- NaLiBa$_{5}$CaN$_{2}$ in Amm2: PBE+D3(BJ) (remark: doubtful: it includes the strain energy of another functional's geometry) formation enthalpy -0.32 eV/atom
- B2PN in P-4m2: SevenNet-l3i5 (machine-learned potential) (remark: doubtful: it relaxed to a cell whose proportions differ from the given one's by over 8%) formation enthalpy -0.36 eV/atom
- Sr$_{3}$Ca$_{4}$La in Im$\bar{3}$m: PBEsol formation enthalpy 0.07 eV/atom
- B2 MgAu: PBE formation enthalpy -0.63 eV/atom
- WSTe in Pm: optB88-vdW formation enthalpy -0.39 eV/atom
- W$_{2}$MoSi$_{6}$ in C222: PBE formation enthalpy -0.33 eV/atom
- RhNi4 in Immm: PBE (remark: doubtful: it includes the strain energy of another functional's geometry) formation enthalpy 0.05 eV/atom
- Ta$_{4}$Cu$_{3}$PtAl$_{8}$ in Immm: PBE formation enthalpy -0.08 eV/atom
- ordered Mg$_{0.75}$Cd$_{0.25}$ in Pm$\bar{3}$m: SevenNet-0 (machine-learned potential) formation enthalpy -0.06 eV/atom [expt.: CdMg3 (P63/mmc): formation enthalpy -22.6 kJ/mol (298 K)]
- HfTa$_{3}$O$_{8}$ in Pmmm: LDA (remark: doubtful: it includes the strain energy of another functional's geometry) formation enthalpy -3.34 eV/atom
- SnCSi6 in Pm: RPBE (remark: doubtful: it includes the strain energy of another functional's geometry) formation enthalpy 0.18 eV/atom
- O1-nickel dioxide, 2D slab, 1-layer: rev-vdW-DF2 formation enthalpy -0.82 eV/atom